Calculated properties

[r²SCAN] LaPdZn₆ [P4/mmm]: formation energy = -0.33 eV atom⁻¹
[r²SCAN] K₂CaSi₄O₁₀ [P-1]: electron effective mass at 13° from the normal to the ac plane = 0.50 m_0, conduction-band effective mass at 18° from the a axis = 0.53 m_0, effective mass of electrons at an angle of 18° to the normal of the ab plane = 0.57 m_0
[r²SCAN+rVV10] C₁₈H₁₈FNO [P-1]: formation energy = -0.14 eV atom⁻¹
[r²SCAN+SOC] BaAu2GeS4 [C2221]: r2SCAN band gap with spin-orbit coupling = 1.17 eV
[r²SCAN] AgAu₄Zn₅ [P4/mmm]: λ_dip (reflectance) = 450 nm, reflectance at the dip minimum = 63 %
[r²SCAN] Hf₂Cu [C2/m]: average Bader charge of Hf = 0.73 e, average Bader charge of Cu = -1.45 e
[r²SCAN+rVV10] CsKZnI₄ [P2₁/m]: mean atomic volume = 42.2 Å3/atom
[r²SCAN+rVV10] NaMnUSe4 [Imma]: 3d orbital population per Mn atom (occupied states) = 5.3, occupied Mn 3d band centre relative to E_F = -3.27 eV, 6d orbital population per U atom (occupied states) = 2.5, 5f orbital population per U atom (occupied states) = 2.9, occupied U 5f band centre relative to E_F = -1.07 eV, 4p orbital population per Se atom (occupied states) = 4.6
[r²SCAN+rVV10] Ti3Se2 [I4/mmm]: absorption cross section per unit volume of a small sphere in water from 400 to 700 nm = 12 μm²/μm³, absorption cross section per unit volume of a small sphere in water from 700 to 1350 nm = 6.4 μm²/μm³
[r²SCAN] RuSn₂ [I4/mcm]: average Bader charge of Ru = -0.70 e, average Bader charge of Sn = 0.35 e
[r²SCAN] NiAsTe [P2₁/c]: mean atomic volume = 19.5 Å3/atom
[r²SCAN] Ti₂TeS₂ [P2₁/m]: magnetic polarization J = 0.026 T, spin polarization P at the Fermi energy = -8 %